According to PET-OMat-S (machine-learned potential), GeSi3Ta3Zr [Pm, #6] has a bulk modulus B of 167 GPa.

According to SevenNet-0 (machine-learned potential), Mn4TaTi [P-3m1, #164] has a bulk modulus B of 202 GPa.

According to HSE06, GeO2Pb6Si [P4/mmm, #123] (lattice fixed to that of Ca6SiGeO2) has a bulk modulus B of 116 GPa.

According to HISS, GaNi3 [I4/mmm, #139] has a bulk modulus B of 206 GPa.

According to r2SCAN, OsPt3Si4Y2 [P-4m2, #115] has a bulk modulus B of 180 GPa.

At the PET-OMat-S (machine-learned potential) level, Ag6AlCo [P4/mmm, #123] (remark: not the ground state) shows a bulk modulus B of 96 GPa.

According to PET-OMat-S (machine-learned potential), B2CuLa2N2Rh [P-4m2, #115] has a bulk modulus B of 148 GPa.

At the MACE-MPA-0 (machine-learned potential) level, Cs2O2Pd [Immm, #71] (lattice fixed to that of Rb2PdO2) shows a bulk modulus B of 73 GPa.

According to SevenNet-0 (machine-learned potential), CoSbSr [P63/mmc, #194] has a bulk modulus B of 50 GPa.

According to r2SCAN, CdPbS4Tl2 [I-42m, #121] has a bulk modulus B of 30 GPa.

According to HSE06+D3, disilicon hexabromide (SiBr3) [R-3, #148] has a bulk modulus B of 4 GPa.

At the r2SCAN+D3(BJ) level, AuPTe2 [Pm, #6] shows a bulk modulus B of 22 GPa.